When the [Zn(CH5N)(H2O)5]²⁺ complex in water (octahedral, singlet, ligand bound by 1 amine N; ligand, in any protonation state: methylamine) is calculated with ωB97M-V/SMD//B3LYP-D4 with no outer waters, the WBI of the Zn–N bond to the ligand's amino group is 0.19, the minimum Zn–water Wiberg bond order is 0.10 and the largest Wiberg index between zinc and any aqua ligand is 0.11.